DFT results

Q: What does DFT-r2SCAN give for an O atom (bonded to 3 In and 1 Ga; 2.70 Å from the defect) at an O vacancy (charge +2; the missing O was bonded to 1 In, 1 Ga and 2 Zn; nearest metals Zn at 2.1 Å, In at 2.2 Å, Zn at 2.3 Å, Ga at 2.6 Å and Ga at 3.6 Å) in melt-quenched amorphous InGaZnO4 (quench rate 3 K/ps) (remark: not checked against measurements; a learned potential made the glass; includes a lasting rearrangement of the glass; without the cell's charged background, about 0.2 eV higher per unit of positive charge; with the core hole its sign may differ)?
A: The O 1s binding energy shift in the initial-state approximation, relative to the O mean in the pristine film is 1.18 eV and the initial-state ΔBE(O 1s) vs. the same atom without the defect is 0.33 eV.